Computed values

We ran HSE06 on a native nitrogen interstitial complexed with gallium-site iron (N$_{\mathrm{i}}$–Fe$_{\mathrm{Ga}}$) in wurtzite gallium nitride [P6$_3$mc, #186] (charge 0, spin 2, about Cs symmetry, nucleus: Ga with 4 N at 1.94 to 1.96 Å, 3.16 Å from the atom with the most spin, mean of 2 alike) (remark: the isotropic part lacks core polarization) and found that its gallium-69 hyperfine parameter along the principal axis of weakest coupling is 7.20 MHz, its ⁶⁹Ga principal hyperfine coupling constant (second largest in magnitude) is 8.23 MHz and its gallium-69 hyperfine parameter along the principal axis of strongest coupling is 10.6 MHz.
When a gallium vacancy complexed with arsenic-site selenium (VGa–SeAs) in zinc-blende gallium arsenide (charge -1, spin 1/2, about Cs symmetry, nucleus: Ga with 4 As at 2.43 to 2.47 Å, 2.43 Å from the atom with the most spin, mean of 2 alike) is calculated with HSE06 (remark: probably depends on the cell's size; the isotropic part lacks core polarization), the gallium-69 hyperfine parameter along the principal axis of weakest coupling is -31.3 MHz, the ⁶⁹Ga principal hyperfine coupling constant (second largest in magnitude) is -36.1 MHz and the gallium-69 hyperfine parameter along the principal axis of strongest coupling is -38.1 MHz.
When gallium-site rhenium (ReGa) in β-gallium oxide [C2/m, #12] (charge +2, spin 1, on the Ga site with 6 O at a mean 2.00 Å, about C1 symmetry, nucleus: Ga with 4 O at 1.82 to 1.87 Å, 3.4 Å from the atom with the most spin) is calculated with HSE06 (remark: the isotropic part lacks core polarization), the gallium-69 hyperfine parameter along the principal axis of weakest coupling is 24.2 MHz, the ⁶⁹Ga principal hyperfine coupling constant (second largest in magnitude) is 24.5 MHz and the gallium-69 hyperfine parameter along the principal axis of strongest coupling is 30.0 MHz.